Computed values

1. monoclinic LaBi2O4Cl (100) (P21/c, No. 14): DFT-r2SCAN surface formation energy 0.28 J m⁻²
2. tetragonal SrCo4B4 (310) (P42/n, No. 86): DFT-r2SCAN surface formation energy 1.56 J m⁻²
3. rhombohedral LiMgH3 (11-20) (R3c, No. 161): DFT-r2SCAN surface formation energy 0.68 J m⁻²
4. monoclinic SrAlSiN3 (100) (Cc, No. 9): DFT-r2SCAN (remark: may be polar) surface formation energy 1.88 J m⁻²
5. monoclinic Zn2Ge2AsP3 (11-1) (C2, No. 5): DFT-r2SCAN surface formation energy 0.83 J m⁻²
6. MgFeGaO4 (Imma), (211) surface: r2SCAN+U (remark: may be polar) surface formation energy 1.57 J m⁻²
7. monoclinic Pt6Si5 (102) (P21/m, No. 11): DFT-r2SCAN surface formation energy 1.65 J m⁻²
8. MgAl2SiN4 (Pmn21), (110) surface: r2SCAN+rVV10 surface formation energy 2.33 J m⁻²
9. Zr5Al3N (P63/mcm), (21-30) surface: DFT-r2SCAN surface formation energy 1.92 J m⁻²
10. BI3 (P63/m), (10-12) surface: r2SCAN+rVV10 surface formation energy 0.12 J m⁻²
11. cubic Ca3GaN (221) (Pm-3m, No. 221): DFT-r2SCAN surface formation energy 0.79 J m⁻²
12. kesterite-type Cu2ZnSiTe4 (110): r2SCAN+rVV10 (remark: may be polar) surface formation energy 0.55 J m⁻²
13. triclinic C7H2N2S2F3 (1-10) (P-1, No. 2): r2SCAN+rVV10 surface formation energy 0.16 J m⁻²
14. A15 V3Ge (321): DFT-r2SCAN surface formation energy 2.38 J m⁻²
15. Y2HfO5 (Cmcm), (011) surface: DFT-r2SCAN surface formation energy 1.13 J m⁻²
16. monoclinic SiI2Br (001) (C2/m, No. 12): r2SCAN+rVV10 surface formation energy 0.09 J m⁻²